Simulation summary

r2SCAN+rVV10 gives a free-standing (110) film of 4 cation layers cut from cubic (fluorite, Fm-3m) CeO2 (bare) (remark: not checked against measurements; the k-mesh can miss a band edge) an E$_{vac}$ − E$_{VBM}$ averaged over both surfaces of 5.22 eV, an electron affinity averaged over both surfaces of 3.35 eV and a theoretical bandgap (counting any surface states) of 1.88 eV.
r2SCAN gives the H$_{i}$ defect in zirconium silicide (ZrSi$_2$) [#63] (most favorable position, H surrounded by 2 Si and 2 Zr atoms) (remark: rough, from a coarse k-mesh) a relaxation volume of 3.3 Å³.